Computed values

orthorhombic TaHfN$_3$ in Pnma | r²SCAN | density 12.62 g/cm3 | energy above the convex hull of competing phases 68 meV/atom | E$_{coh}$ 7.22 eV atom⁻¹
Mg2HgTe3 in Cc | r2SCAN+rVV10 | density 5.17 g/cm3 | energy above the convex hull of competing phases 12 meV/atom | E$_{coh}$ 2.71 eV atom⁻¹
SrNiAl2 in Cmcm | r²SCAN | density 3.99 g/cm3 | energy above the convex hull of competing phases 22 meV/atom | E$_{coh}$ 3.85 eV atom⁻¹ | density of states at the Fermi energy 0.49 per eV per atom
AlGeTe in R-3m | r2SCAN+D4 | density 4.45 g/cm3 | energy above the convex hull of competing phases -36 meV/atom
orthorhombic Ag$_2$MgSr in Pmma | r²SCAN | density 5.34 g/cm3 | energy above the convex hull of competing phases 104 meV/atom | E$_{coh}$ 2.46 eV atom⁻¹ | density of states at the Fermi energy 0.42 per eV per atom
BaTh31 in Pm-3m | r²SCAN | density 11.73 g/cm3 | energy above the convex hull of competing phases 47 meV/atom | E$_{coh}$ 5.76 eV atom⁻¹ | density of states at the Fermi energy 1.17 per eV per atom
monoclinic Al$_{31}$Ge$_{16}$AsTe$_{16}$ in P2 | r²SCAN | density 3.98 g/cm3 | energy above the convex hull of competing phases 40 meV/atom | E$_{coh}$ 3.57 eV atom⁻¹
tetragonal Al$_{47}$MgSc$_{16}$ in I4/mmm | r²SCAN | density 3.04 g/cm3 | energy above the convex hull of competing phases 2 meV/atom | E$_{coh}$ 4.14 eV atom⁻¹ | density of states at the Fermi energy 0.31 per eV per atom
La4Ru in I41/amd | PBEsol | density 6.75 g/cm3 | energy above the convex hull of competing phases -6 meV/atom | density of states at the Fermi energy 1.18 per eV per atom
orthorhombic CaLiSb in Pnma | r2SCAN+rVV10 | density 3.85 g/cm3 | energy above the convex hull of competing phases -89 meV/atom | E$_{coh}$ 3.32 eV atom⁻¹
tetragonal Cd$_2$SiS$_4$ in I-42m | r2SCAN+rVV10 | density 3.73 g/cm3 | energy above the convex hull of competing phases 7 meV/atom | E$_{coh}$ 3.61 eV atom⁻¹
tetragonal HgCuTe$_2$ in I-42d | HSE06+D3 | density 7.71 g/cm3 | energy above the convex hull of competing phases 102 meV/atom